Calculated properties

Q: What does HSE06-D3(BJ)//r²SCAN+rVV10 with a CCSD(T) cluster correction give for the reaction O-SnBr3* + NH3 → O-SnBr2(NH2)* + HBr (co-reactant's ligand exchange; following O-H* + SnBr4 → O-SnBr3* + HBr; the grafted Sn is bonded to one O of the surface) on (101) surface of α-cristobalite SiO2 with 4.9 Q³ silanols per nm² (lateral cell size 1.63 nm²) (remark: r2SCAN+rVV10 missed its lab check on barriers)?
A: The activation energy Ea measured from the adsorbed state is 1.60 eV, the barrier height measured from the separated reactants is 0.43 eV, the activation barrier for the reverse reaction, starting from the adsorbed products is 0.10 eV and the overall barrier Eb (biggest climb from any state to a downstream state, up to and including desorption) is 1.87 eV.